Task: estimate the Boltzmann equation in the hybrid HSE06 result for CuZn$_{2}$AlTe$_{4}$ (#121).
Answer: share of the lattice thermal conductivity that is tunnelling between modes at 300 K by the Boltzmann equation in HSE06 0.89 %, ratio of the lattice thermal conductivity in HSE06 at 300 K in the best direction to that in the worst 1, lattice thermal conductivity in HSE06 at 300 K in the worst direction 9.94 W/(m K), mean width of the phonons, as a share of their frequency, in HSE06 at 300 K 1.1 % and mean lattice thermal conductivity at 300 K by the Boltzmann equation in HSE06 9.97 W/(m K)

Q: What does Boltzmann equation in the hybrid HSE06 give for beryllium diphosphide (BeP$_{2}$) (#15)?
A: The share of the lattice thermal conductivity that is tunnelling between modes at 300 K by the Boltzmann equation in HSE06 is 0.30 %, the ratio of the best direction's lattice thermal conductivity to the worst's at 300 K by the Boltzmann equation in HSE06 is 1.19, the lattice thermal conductivity in its worst direction at 300 K by the Boltzmann equation in HSE06 is 84.52 W/(m K), the mean width of the phonons, as a share of their frequency, at 300 K by the Boltzmann equation in HSE06 is 0.20 % and the mean lattice thermal conductivity in HSE06 at 300 K is 94.1 W/(m K).

Q: What does Boltzmann equation in the hybrid HSE06 give for MgNi2F6 (P-31m)?
A: The share of the lattice thermal conductivity that is tunnelling between modes at 300 K by the Boltzmann equation in HSE06 is 4.25 % and the mean width of the phonons, as a share of their frequency, at 300 K by the Boltzmann equation in HSE06 is 1.37 %.

Task: estimate the Boltzmann equation in the hybrid HSE06 result for Ga3AlN4 (Pm).
Answer: share of the lattice thermal conductivity that is tunnelling between modes at 300 K by the Boltzmann equation in HSE06 0.05 %, ratio of the best direction's lattice thermal conductivity to the worst's at 300 K by the Boltzmann equation in HSE06 1.30, lattice thermal conductivity in its worst direction at 300 K by the Boltzmann equation in HSE06 128.55 W/(m K), mean width of the phonons, as a share of their frequency, at 300 K by the Boltzmann equation in HSE06 0.30 % and mean lattice thermal conductivity in HSE06 at 300 K 143.6 W/(m K)

Q: What does Boltzmann equation in the hybrid HSE06 give for ordered Mg$_{0.8}$Zn$_{0.2}$S (#160)?
A: The share of the lattice thermal conductivity that is tunnelling between modes at 300 K by the Boltzmann equation in HSE06 is 1.27 %, the ratio of the best direction's lattice thermal conductivity to the worst's at 300 K by the Boltzmann equation in HSE06 is 2.02, the lattice thermal conductivity in its worst direction at 300 K by the Boltzmann equation in HSE06 is 9.97 W/(m K), the mean width of the phonons, as a share of their frequency, at 300 K by the Boltzmann equation in HSE06 is 0.90 %, the mean lattice thermal conductivity at 300 K by the Boltzmann equation in HSE06 is 16.73 W/(m K) and the mean lattice thermal conductivity in HSE06 at 300 K in grains of 20 nm is 5.17 W/(m K).

Task: estimate the Boltzmann equation in the hybrid HSE06 result for BaSr$_{2}$(PO$_{4}$)$_{2}$ (#166).
Answer: share of the lattice thermal conductivity that is tunnelling between modes at 300 K by the Boltzmann equation in HSE06 29.13 %, ratio of the best direction's lattice thermal conductivity to the worst's at 300 K by the Boltzmann equation in HSE06 1.03, lattice thermal conductivity in its worst direction at 300 K by the Boltzmann equation in HSE06 1.21 W/(m K), mean width of the phonons, as a share of their frequency, at 300 K by the Boltzmann equation in HSE06 5.93 % and mean lattice thermal conductivity in HSE06 at 300 K 1.23 W/(m K)

Q: What does Boltzmann equation in the hybrid HSE06 give for magnesium tetraboride (MgB$_{4}$) (#62)?
A: The share of the lattice thermal conductivity that is tunnelling between modes at 300 K by the Boltzmann equation in HSE06 is 3.62 %, the ratio of the best direction's lattice thermal conductivity to the worst's at 300 K by the Boltzmann equation in HSE06 is 1.35, the lattice thermal conductivity in its worst direction at 300 K by the Boltzmann equation in HSE06 is 13.16 W/(m K), the mean width of the phonons, as a share of their frequency, at 300 K by the Boltzmann equation in HSE06 is 1.07 % and the mean lattice thermal conductivity in HSE06 at 300 K is 15.0 W/(m K).

Q: What does Boltzmann equation in the hybrid HSE06 give for orthorhombic ZnSnN2 (Pna21)?
A: The share of the lattice thermal conductivity that is tunnelling between modes at 300 K by the Boltzmann equation in HSE06 is 0.57 %, the ratio of the best direction's lattice thermal conductivity to the worst's at 300 K by the Boltzmann equation in HSE06 is 1.08, the lattice thermal conductivity in its worst direction at 300 K by the Boltzmann equation in HSE06 is 44.15 W/(m K), the mean width of the phonons, as a share of their frequency, at 300 K by the Boltzmann equation in HSE06 is 0.43 %, the mean lattice thermal conductivity at 300 K by the Boltzmann equation in HSE06 is 45.81 W/(m K) and the mean lattice thermal conductivity in HSE06 at 300 K in grains of 20 nm is 7.46 W/(m K).